{"compound": "MgZrN₂", "space_group": "R3̄m, no. 166", "system": "Al substitutional on Mg (Al_Mg)", "method": "DFT-HSE06", "remark": "further charges may be stable", "transition level above valence band (+1/0) [eV]": 2.04, "transition level below conduction band (+1/0) [eV]": 0.00}
{"compound": "MnSnS₄", "space_group": "P2/m, no. 10", "method": "r²SCAN+rVV10", "calculated layer band gap [eV]": 0.98, "calculated layer least direct gap [eV]": 1.29, "calculated layer band gap with spin-orbit coupling [eV]": 0.98}
{"compound": "AlVO4", "space_group": "I-4", "system": "O vacancy", "method": "DD-RSH-CAM", "remark": "further charges may be stable", "transition level above valence band (+2/+1) [eV]": 0.87, "transition level below conduction band (+2/+1) [eV]": 7.46, "transition level above valence band (+1/0) [eV]": 5.96, "transition level below conduction band (+1/0) [eV]": 2.37, "transition level above valence band (0/-1) [eV]": 6.13, "transition level below conduction band (0/-1) [eV]": 2.20}
{"compound": "BaTi₈O₁₆(010) slab", "space_group": "P1̄, no. 2", "system": "outermost layer 2 O, subsurface 2 Ti, from the bulk band edges", "method": "r²SCAN+U", "ionization potential [eV]": 5.7}
{"compound": "rock-salt MgSe", "system": "N substitutional on Se (N_Se), in the growth limit that most favours this defect", "method": "r²SCAN with HSE06 band edges", "remark": "further charges may be stable", "formation energy with Fermi level at valence band top (charge +1) [eV]": 2.48, "formation energy with Fermi level at valence band top (charge 0) [eV]": 2.38, "formation energy with Fermi level at valence band top (charge -1) [eV]": 2.89}
{"compound": "SrCaMgSbP(010) slab", "space_group": "Cmc2₁, no. 36", "system": "outermost layer Sr, subsurface P", "method": "r²SCAN+rVV10", "empty surface states below conduction bottom [eV]": 0.20, "tensile surface stress averaged over directions [N/m]": -0.9}
{"compound": "ordered Hf₀.₅Zr₀.₅O₂", "space_group": "Pc, no. 7", "system": "Al–La defect pair (Al_Zr–La_Zr), ordered alloy", "method": "PBE0", "remark": "the host may rearrange around Al_Zr–La_Zr(0)", "binding energy (positive if they attract) (Al_Zr(0) + La_Zr(0) → Al_Zr–La_Zr(0)) [eV]": 1.58}
{"compound": "Ba₂SrTeO₆(001) slab", "space_group": "C2/m, no. 12", "system": "outermost layer a half-occupied layer of Sr, subsurface O, from the bulk band edges", "method": "DFT-r2SCAN", "electron affinity [eV]": -1.0}
{"compound": "LiAsF₆", "space_group": "R3̄, no. 148", "system": "S substitutional on F (S_F), in the growth limit that most favours this defect", "method": "r²SCAN with HSE06 band edges", "remark": "further charges may be stable", "formation energy with Fermi level at valence band top (charge +3) [eV]": -6.44, "formation energy with Fermi level at valence band top (charge +2) [eV]": -3.93, "formation energy with Fermi level at valence band top (charge +1) [eV]": -1.07, "formation energy with Fermi level at valence band top (charge 0) [eV]": 2.62, "formation energy with Fermi level at valence band top (charge -1) [eV]": 8.69}
{"compound": "In2GeSe", "space_group": "I-42d", "system": "Se on Ge's site", "method": "r²SCAN+rVV10 with HSE06 band edges", "remark": "further charges may be stable", "transition level above valence band (+2/+1) [eV]": 0.48, "transition level below conduction band (+2/+1) [eV]": 0.01, "transition level above valence band (+1/0) [eV]": 0.48, "transition level below conduction band (+1/0) [eV]": 0.00}
{"compound": "Sr₃NiScO₆(010) slab", "space_group": "C2/c, no. 15", "system": "outermost layer 2 Sr, subsurface 2 O", "method": "r²SCAN+U", "tensile surface stress averaged over directions [N/m]": 1.0}
{"compound": "MgCdGe2As4", "space_group": "I-4", "system": "(001) surface, ending in half a plane of As over CdGe, from the bulk band edges", "method": "DFT-HSE06", "electron affinity [eV]": 4.3}
{"compound": "Ge", "system": "substitutional S (S_Ge)", "method": "DFT-HSE06", "remark": "shallow levels aren't counted", "highest stable charge [e]": 2, "lowest stable charge [e]": 0}
{"compound": "β-Zn₂V₂O₇(010) slab", "system": "outermost layer Zn, subsurface 2 O", "method": "DFT-r2SCAN", "surface energy [J/m²]": 0.7}
{"compound": "ordered Sc₀.₂₅Ga₀.₇₅N", "space_group": "Cm, no. 8", "system": "vacancy on the Ga sublattice (V_Ga), Wyck. 2a, frac. coords. 0.5 0 0.49", "method": "DFT-HSE06", "remark": "further charges may be stable", "transition level above valence band (-1/-2) [eV]": 1.73, "transition level below conduction band (-1/-2) [eV]": 1.66, "transition level above valence band (-2/-3) [eV]": 2.11, "transition level below conduction band (-2/-3) [eV]": 1.28}
{"compound": "CrCoP(001) slab", "space_group": "Pnma, no. 62", "system": "outermost layer Cr, subsurface P, Co, Co and P", "method": "DFT-r2SCAN", "work function [eV]": 4.3}
{"compound": "HfSiO4", "space_group": "I41/amd", "system": "P on Si's site next to a vacancy of Si", "method": "DFT-HSE06", "remark": "P_Si–v_Si(-5) has rearranged away from the named sites; P_Si–v_Si(-5) may not be converged; P_Si–v_Si can rearrange into a lower defect", "net spin moment (charge -5) [μB]": 0}
{"compound": "Zn₃TeSe₂", "space_group": "Cc, no. 9", "system": "Se interstitial (Seᵢ)", "method": "DFT-HSE06", "remark": "further charges may be stable", "transition level above valence band (+2/0) [eV]": 0.31, "transition level below conduction band (+2/0) [eV]": 1.96}
{"compound": "Cd2BeO3", "space_group": "Cmc21", "system": "(100) surface, ending in BeO over O, from the bulk band edges", "method": "DFT-HSE06", "electron affinity [eV]": 5.4}
{"compound": "quartz (SiO₂)", "space_group": "P3₂21, no. 154", "system": "S–F defect pair (S_O–Fᵢ)", "method": "PBE0", "remark": "S_O–F_i(+3) can rearrange into a lower defect; S_O–F_i(+3) may not be converged; the host may rearrange around S_O–F_i(+3)", "metastable transition level above valence band (+3/+2) [eV]": 0.55}
{"compound": "Pd₃Pt₂Ag(100) slab", "space_group": "P4/mmm, no. 123", "system": "outermost layer a half-occupied layer of Pt₂Ag, subsurface 3 Pd", "method": "DFT-r2SCAN", "outer atoms move out from slab middle (Pt) [Å]": -0.31, "outer atoms move out from slab middle (Ag) [Å]": -0.05}
{"compound": "Zr(PO₄)F", "space_group": "C2/c, no. 15", "system": "O-on-F antisite defect (O_F)", "method": "DFT-HSE06", "remark": "further charges may be stable", "transition level above valence band (0/-1) [eV]": 0.67, "transition level below conduction band (0/-1) [eV]": 5.46}
{"compound": "WGe₂", "space_group": "Pnma, no. 62", "system": "Hf at infinite dilution", "method": "DFT-r2SCAN", "remark": "it replaces W; with a chemical potential of 0.0 eV for the replaced atom", "heat of solution from its element [eV]": -0.75}
{"compound": "KNa₂O(OH)", "space_group": "I4mm, no. 107", "system": "C substitutional on O (C_O), Wyck. 2a, frac. coords. 0 0 0.36", "method": "r²SCAN with HSE06 band edges", "unpaired electrons (charge +2)": 0.00, "unpaired electrons (charge +1)": 1, "unpaired electrons (charge -1)": 1}